Simulation summary

We ran PET-MAD-S 1.6 (machine-learned potential) on Ag2ZnI4 (silver zinc iodide) in Aem2, No. 39 and found that its Voigt–Reuss–Hill shear modulus is 6.29 GPa, its Hill Young's modulus E_H is 16.71 GPa, its Poisson's ratio (Hill) is 0.329, its longitudinal sound velocity v_l (polycrystalline) is 2.175 km s⁻¹, its polycrystalline transverse sound velocity is 1.097 km s⁻¹ and its θ_D from elastic constants is 111.1 K.

We ran MACE-MPA-0 (machine-learned potential) on UIr2Si2 (uranium iridium silicide) in I4/mmm, No. 139 and found that its Voigt–Reuss–Hill shear modulus is 94.46 GPa, its Hill Young's modulus E_H is 242.2 GPa, its Poisson's ratio (Hill) is 0.282, its longitudinal sound velocity v_l (polycrystalline) is 4.772 km s⁻¹, its polycrystalline transverse sound velocity is 2.629 km s⁻¹ and its θ_D from elastic constants is 342.7 K.

We ran GFN1-xTB (tight binding) on InAl2P3 (indium aluminum phosphide) in Imm2, No. 44 and found that its Voigt–Reuss–Hill shear modulus is 32.07 GPa, its Hill Young's modulus E_H is 83.36 GPa, its Poisson's ratio (Hill) is 0.300, its Vickers hardness predicted by an empirical model is 4.843 GPa, its longitudinal sound velocity v_l (polycrystalline) is 5.963 km s⁻¹ and its polycrystalline transverse sound velocity is 3.189 km s⁻¹.

When WSn2O6 (tungsten tin oxide) in P4_2/mnm, No. 136 is calculated with PET-OMat-S (machine-learned potential), the Voigt–Reuss–Hill shear modulus is 79.78 GPa, the Hill Young's modulus E_H is 209.4 GPa, the elastic stiffness coefficient c11 is 226.8 GPa, the elastic stiffness coefficient c12 is 157.2 GPa, the elastic stiffness coefficient c13 is 136.4 GPa and the elastic stiffness coefficient c33 is 391.6 GPa.

We ran PET-OMat-S (machine-learned potential) on the Zr-Ta-Nb-Ni compound Zr2Ta2NbNi in C2/m, No. 12 and found that its Voigt–Reuss–Hill shear modulus is 34.02 GPa, its Hill Young's modulus E_H is 94.54 GPa, its Poisson's ratio (Hill) is 0.390, its longitudinal sound velocity v_l (polycrystalline) is 4.293 km s⁻¹, its polycrystalline transverse sound velocity is 1.826 km s⁻¹ and its θ_D from elastic constants is 230.8 K.

We ran PET-MAD-S 1.6 (machine-learned potential) on Zr2WAl in P4/mmm (on the lattice of Ti2WAl) and found that its Voigt–Reuss–Hill shear modulus is 55.76 GPa, its Hill Young's modulus E_H is 153.6 GPa, its elastic stiffness coefficient c11 is 272.9 GPa, its elastic stiffness coefficient c12 is 186.8 GPa, its elastic stiffness coefficient c13 is 188.7 GPa and its elastic stiffness coefficient c33 is 217.8 GPa.

When the Mg-Co-Zn compound Mg2CoZn3 in R-3m, No. 166 is calculated with MACE-MPA-0 (machine-learned potential), the Voigt–Reuss–Hill shear modulus is 45.56 GPa, the Hill Young's modulus E_H is 114.2 GPa, the elastic stiffness coefficient c11 is 128.3 GPa, the elastic stiffness coefficient c12 is 47.30 GPa, the elastic stiffness coefficient c13 is 44.91 GPa and the elastic stiffness coefficient c33 is 167.4 GPa.

When In4NAs3 in P3m1 (on the lattice of In4NP3) is calculated with PET-OMat-S (machine-learned potential), the Voigt–Reuss–Hill shear modulus is 19.60 GPa, the Hill Young's modulus E_H is 54.55 GPa, the elastic stiffness coefficient c11 is 108.6 GPa, the elastic stiffness coefficient c12 is 70.47 GPa, the elastic stiffness coefficient c13 is 63.52 GPa and the elastic stiffness coefficient c33 is 148.0 GPa.

When the Co-Cu-Al compound Co2Cu4Al in R3m, No. 160 is calculated with PET-OMat-S (machine-learned potential), the Voigt–Reuss–Hill shear modulus is 56.85 GPa, the Hill Young's modulus E_H is 150.4 GPa, the elastic stiffness coefficient c11 is 233.4 GPa, the elastic stiffness coefficient c12 is 104.0 GPa, the elastic stiffness coefficient c13 is 84.52 GPa and the elastic stiffness coefficient c33 is 263.8 GPa.

When YSc4N5 in I4/m is calculated with r2SCAN, the Voigt–Reuss–Hill shear modulus is 153.8 GPa, the Hill Young's modulus E_H is 367.0 GPa, the elastic stiffness coefficient c11 is 400.0 GPa, the elastic stiffness coefficient c12 is 98.05 GPa and the elastic stiffness coefficient c13 is 102.9 GPa.

When the Co-Cu compound CoCu in P-3m1, No. 164 is calculated with PET-OMat-S (machine-learned potential), the Voigt–Reuss–Hill shear modulus is 68.42 GPa, the Hill Young's modulus E_H is 180.3 GPa, the elastic stiffness coefficient c11 is 291.1 GPa, the elastic stiffness coefficient c12 is 120.9 GPa, the elastic stiffness coefficient c13 is 91.63 GPa and the elastic stiffness coefficient c33 is 294.1 GPa.

When La5P4Sb in Immm, No. 71 is calculated with PET-OMat-S (machine-learned potential), the Voigt–Reuss–Hill shear modulus is 36.49 GPa, the Hill Young's modulus E_H is 92.21 GPa, the Poisson's ratio (Hill) is 0.264, the longitudinal sound velocity v_l (polycrystalline) is 4.604 km s⁻¹, the polycrystalline transverse sound velocity is 2.609 km s⁻¹ and the θ_D from elastic constants is 280.7 K.

We ran PET-OMat-S (machine-learned potential) on CaAuZn2Ge in I4mm and found that its Voigt–Reuss–Hill shear modulus is 22.40 GPa, its Hill Young's modulus E_H is 60.43 GPa, its elastic stiffness coefficient c11 is 88.60 GPa, its elastic stiffness coefficient c12 is 42.67 GPa, its elastic stiffness coefficient c13 is 60.78 GPa and its elastic stiffness coefficient c33 is 107.4 GPa.

When Sc2CoNiZn2 in Pmna is calculated with PET-OMat-S (machine-learned potential), the Voigt–Reuss–Hill shear modulus is 43.84 GPa, the Hill Young's modulus E_H is 116.2 GPa, the highest phonon frequency at q = 0 for the cell used in the calculation is 303.2 1/cm, the energy per atom referenced to the Pmma atomic arrangement is -1.067 meV atom⁻¹, the Poisson's ratio (Hill) is 0.326 and the longitudinal sound velocity v_l (polycrystalline) is 5.232 km s⁻¹.

We ran rVV10 on C16H4F6P2O2 in P-1, No. 2 and found that its Voigt–Reuss–Hill shear modulus is 6.25 GPa, its Hill Young's modulus E_H is 16.64 GPa and its Poisson's ratio (Hill) is 0.331.

When NaCaInF6 (sodium calcium indium fluoride) in P3, No. 143 is calculated with PET-MAD-S 1.6 (machine-learned potential), the Voigt–Reuss–Hill shear modulus is 47.38 GPa, the Hill Young's modulus E_H is 121.8 GPa, the elastic stiffness coefficient c11 is 160.2 GPa, the elastic stiffness coefficient c12 is 57.99 GPa, the elastic stiffness coefficient c13 is 69.84 GPa and the elastic stiffness coefficient c33 is 137.5 GPa.

When the Ba-Pt-Ag compound BaPt4Ag in F-43m, No. 216 is calculated with PET-OMat-S (machine-learned potential), the Voigt–Reuss–Hill shear modulus is 23.08 GPa, the Hill Young's modulus E_H is 65.05 GPa, the elastic stiffness coefficient c11 is 152.4 GPa, the elastic stiffness coefficient c12 is 102.3 GPa, the elastic stiffness coefficient c44 is 21.84 GPa and the Poisson's ratio (Hill) is 0.409.

When RuMo2Si2 (ruthenium molybdenum silicide) in C2/m, No. 12 is calculated with PET-OMat-S (machine-learned potential), the Voigt–Reuss–Hill shear modulus is 72.05 GPa, the Hill Young's modulus E_H is 194.7 GPa, the Poisson's ratio (Hill) is 0.351, the longitudinal sound velocity v_l (polycrystalline) is 6.233 km s⁻¹, the polycrystalline transverse sound velocity is 2.987 km s⁻¹ and the θ_D from elastic constants is 411.4 K.

We ran PET-MAD-S 1.6 (machine-learned potential) on the Y-Ga compound YGa12 in Fm-3m, No. 225 and found that its Voigt–Reuss–Hill shear modulus is 36.68 GPa, its Hill Young's modulus E_H is 90.63 GPa, its elastic stiffness coefficient c11 is 87.01 GPa, its elastic stiffness coefficient c12 is 42.06 GPa, its elastic stiffness coefficient c44 is 50.95 GPa and its Poisson's ratio (Hill) is 0.235.

When Ti2Ge3 (titanium germanide) in C2/m, No. 12 is calculated with PET-OMat-S (machine-learned potential), the Voigt–Reuss–Hill shear modulus is 64.35 GPa, the Hill Young's modulus E_H is 159.0 GPa, the Poisson's ratio (Hill) is 0.235, the longitudinal sound velocity v_l (polycrystalline) is 5.418 km s⁻¹, the polycrystalline transverse sound velocity is 3.187 km s⁻¹ and the θ_D from elastic constants is 413.6 K.

We ran WC on Na2SnI4 (sodium tin iodide) in Cmmm, No. 65 and found that its Voigt–Reuss–Hill shear modulus is 6.60 GPa, its Hill Young's modulus E_H is 16.52 GPa, its Poisson's ratio (Hill) is 0.252, its longitudinal sound velocity v_l (polycrystalline) is 2.162 km s⁻¹ and its polycrystalline transverse sound velocity is 1.245 km s⁻¹.

We ran PBEsol on the Ir-Rh-Zn compound IrRh6Zn in P4/mmm, No. 123 and found that its Voigt–Reuss–Hill shear modulus is 144.1 GPa, its Hill Young's modulus E_H is 367.9 GPa, its elastic stiffness coefficient c11 is 429.1 GPa, its elastic stiffness coefficient c12 is 203.8 GPa, its elastic stiffness coefficient c13 is 201.6 GPa and its elastic stiffness coefficient c33 is 400.7 GPa.

We ran MACE-MPA-0 (machine-learned potential) on Hf3Ni4Zn2 in C2/m and found that its Voigt–Reuss–Hill shear modulus is 38.24 GPa, its Hill Young's modulus E_H is 103.8 GPa, its Poisson's ratio (Hill) is 0.358, its longitudinal sound velocity v_l (polycrystalline) is 3.973 km s⁻¹, its polycrystalline transverse sound velocity is 1.868 km s⁻¹ and its θ_D from elastic constants is 252.9 K.

When the Ni-Fe compound Ni3Fe in P6_3/mmc, No. 194 is calculated with EAM (force field), the Voigt–Reuss–Hill shear modulus is 123.6 GPa, the Hill Young's modulus E_H is 316.6 GPa, the ΔE (vs. Pm-3m phase) is 36.54 meV atom⁻¹, the Poisson's ratio (Hill) is 0.281, the longitudinal sound velocity v_l (polycrystalline) is 6.626 km s⁻¹ and the polycrystalline transverse sound velocity is 3.658 km s⁻¹.

We ran SevenNet-l3i5 (machine-learned potential) on the Hf-Cd-Bi compound Hf6CdBi2 in P-62m, No. 189 (remark: doubtful: it relaxed to a cell whose proportions differ from the given one's by over 8%) and found that its Voigt–Reuss–Hill shear modulus is 25.46 GPa, its Hill Young's modulus E_H is 70.97 GPa, its elastic stiffness coefficient c11 is 137.1 GPa, its elastic stiffness coefficient c12 is 102.6 GPa, its elastic stiffness coefficient c13 is 98.27 GPa and its elastic stiffness coefficient c33 is 133.0 GPa.

We ran PBEsol on TlNiAlF6 (thallium nickel aluminum fluoride) in P312, No. 149 and found that its Voigt–Reuss–Hill shear modulus is 17.33 GPa, its Hill Young's modulus E_H is 46.24 GPa, its elastic stiffness coefficient c11 is 89.71 GPa, its elastic stiffness coefficient c12 is 44.75 GPa, its elastic stiffness coefficient c13 is 28.37 GPa and its elastic stiffness coefficient c33 is 55.35 GPa.

We ran PBEsol on Sc2Ag2Cu2InGa in P-4m2, No. 115 (remark: doubtful) and found that its Voigt–Reuss–Hill shear modulus is 33.92 GPa, its Hill Young's modulus E_H is 92.14 GPa, its Poisson's ratio (Hill) is 0.358, its longitudinal sound velocity v_l (polycrystalline) is 4.447 km s⁻¹, its polycrystalline transverse sound velocity is 2.090 km s⁻¹ and its θ_D from elastic constants is 275.1 K.

We ran SevenNet-l3i5 (machine-learned potential) on MgLu2HfO6 (magnesium lutetium hafnium oxide) in R3, No. 146 and found that its Voigt–Reuss–Hill shear modulus is 70.33 GPa, its Hill Young's modulus E_H is 181.4 GPa, its elastic stiffness coefficient c11 is 271.9 GPa, its elastic stiffness coefficient c12 is 127.4 GPa, its elastic stiffness coefficient c13 is 85.04 GPa and its elastic stiffness coefficient c33 is 190.0 GPa.

We ran SevenNet-0 (machine-learned potential) on TlHF2 in P6_3/mmc, No. 194 and found that its Voigt–Reuss–Hill shear modulus is 3.82 GPa, its Hill Young's modulus E_H is 10.78 GPa, its elastic stiffness coefficient c11 is 25.31 GPa, its elastic stiffness coefficient c12 is 14.42 GPa, its elastic stiffness coefficient c13 is 17.12 GPa and its elastic stiffness coefficient c33 is 35.42 GPa.

When Hf4N5 (hafnium nitride) in C2/m, No. 12 is calculated with MACE-MPA-0 (machine-learned potential), the Voigt–Reuss–Hill shear modulus is 120.4 GPa, the Hill Young's modulus E_H is 301.5 GPa, the Poisson's ratio (Hill) is 0.252, the longitudinal sound velocity v_l (polycrystalline) is 5.660 km s⁻¹, the polycrystalline transverse sound velocity is 3.259 km s⁻¹ and the θ_D from elastic constants is 461.1 K.

We ran PET-OMat-S (machine-learned potential) on Tl2CdTe2 in P21/m and found that its Voigt–Reuss–Hill shear modulus is 6.50 GPa, its Hill Young's modulus E_H is 16.70 GPa, its Poisson's ratio (Hill) is 0.285, its longitudinal sound velocity v_l (polycrystalline) is 1.786 km s⁻¹, its polycrystalline transverse sound velocity is 0.979 km s⁻¹ and its θ_D from elastic constants is 96.64 K.

When Cr3AlN2 (chromium aluminum nitride) in P6_3/mmc, No. 194 is calculated with SevenNet-l3i5 (machine-learned potential), the Voigt–Reuss–Hill shear modulus is 44.23 GPa, the Hill Young's modulus E_H is 117.2 GPa, the elastic stiffness coefficient c11 is 151.5 GPa, the elastic stiffness coefficient c12 is 77.10 GPa, the elastic stiffness coefficient c13 is 86.53 GPa and the elastic stiffness coefficient c33 is 214.9 GPa.